Simulation summary

formula  symmetry  system  theory  remark  result
InPb2I5  Fmmm  Zn substituting for In, 1 in 4  PBEsol  -  net spin moment of the cell 1 μB; largest spin moment on one atom 0.495 μB
W₂CrTeO₁₂  P1  neutral interstitial O, 32-atom supercell  PBEsol  doubtful: the cell isn't fully relaxed  net spin moment of the cell 2 μB; largest spin moment on one atom 0.697 μB
In5Ga3Se5S3  P3m1  neutral S-on-Ga antisite (site 3 of 3), 48-atom cell  rVV10  -  net spin moment of the cell 0.945 μB; largest spin moment on one atom 0.191 μB
Ga₃Al₅P₈  R3m  neutral vacancy on the Ga sublattice (site 3 of 3), 48-atom supercell  WC  doubtful: the moment doesn't fit the electron count, so bands are partly filled on this k-mesh  net spin moment of the cell 0.750 μB; largest spin moment on one atom 0.481 μB
3C-SiC  -  substitutional Li impurity at the Si site, 1 out of 27  r²SCAN+D3(BJ)  -  net spin moment of the cell 3 μB; largest spin moment on one atom 0.370 μB
CdHg₄Te₅  I4̄  substitutional Sb impurity at the Te site (next to 4 Hg), 1 out of 15  HSE12  doubtful  net spin moment of the cell 3 μB
m-LaNbO₄  -  substitutional Fe impurity at the Nb site, 1 out of 4  PBEsol  -  net spin moment of the cell 3 μB; largest spin moment on one atom 2.020 μB
MgZrTa₂O₈  P2  substitutional N impurity at the O site (site 2 of 4), 1 out of 16  optB88-vdW  -  net spin moment of the cell 1 μB; largest spin moment on one atom 0.666 μB
mullite-type Bi₂Al₄O₉  -  substitutional Ti impurity at the Bi site, 1 out of 4  PBEsol+SOC  -  net spin moment of the cell 0.995 μB; largest spin moment on one atom 0.749 μB; largest orbital moment on one atom, in size 0.043 μB
Co₂ZnSi  Fm3̄m  substitutional Sb impurity at the Si site, 1 out of 8  PBEsol  doubtful  net spin moment of the cell 2.586 μB
CuAlTe₂  I4̄2d  substitutional Mo impurity at the Al site, 1 out of 8  PBEsol  -  net spin moment of the cell 1 μB; largest spin moment on one atom 0.731 μB
KCaCl₃  Cmcm  substitutional Na impurity at the Ca site, 1 out of 6  r²SCAN+D3(BJ)  -  net spin moment of the cell 0.999 μB; largest spin moment on one atom 0.159 μB
Ga₂Ti₂O₇  P2₁/c  substitutional Cd impurity at the Ga site, 1 out of 8  r2SCAN  -  net spin moment of the cell 1 μB; largest spin moment on one atom 0.566 μB
NpAl₃  Pm3̄m  neutral vacancy on the Np sublattice, 32-atom supercell  rVV10  doubtful: the moment doesn't fit the electron count, so bands are partly filled on this k-mesh  net spin moment of the cell 4.352 μB; largest spin moment on one atom 3.510 μB
SrCa₄S₅  C2/m  neutral vacancy on the Ca sublattice (site 2 of 2), 30-atom supercell  r2SCAN  doubtful: the moment doesn't fit the electron count, so bands are partly filled on this k-mesh  net spin moment of the cell 1.667 μB; largest spin moment on one atom 0.241 μB
Na₂CdGeSe₄  I4̄  neutral vacancy on the Na sublattice (site 1 of 2), 32-atom supercell  r2SCAN  doubtful: the moment doesn't fit the electron count, so bands are partly filled on this k-mesh  net spin moment of the cell 0.745 μB; largest spin moment on one atom 0.039 μB